Cd4TaNb3O14 [R-3m] by DFT-r2SCAN => bulk modulus K 168 GPa
Y2Zr7O2N8 [R-3m, no. 166] by DFT-r2SCAN => net magnetization 0.0 μ_B/atom
alpha-germanium nitride by DFT-HSE06 => calculated E_g (direct) 3.88 eV, calculated band gap in the presence of spin-orbit coupling 3.83 eV, mass density 5.25 g cm⁻³, energy above the lowest-energy combination of other phases -87 meV atom⁻¹ [expt.: density = 5.25 g/cm³ (α)]
BaCu2O4 [Pnma] by r2SCAN+rVV10 => formation enthalpy -1.4 eV per atom
strontium tantalum nitride (SrTaN2) [R-3m, no. 166] by DFT-r2SCAN => formation enthalpy -1.2 eV per atom
MoSn15Ge16Si31As [P1, no. 1] by r2SCANh => formation enthalpy 0.1 eV per atom
cadmium beryllium oxide (Cd5Be2O7) [Cc, no. 9] by DFT-HSE06 => calculated E_g (direct) 2.12 eV
NiAs-type titanium monotelluride, no spin by r2SCAN+rVV10 => calculated band gap E_g 0.0 eV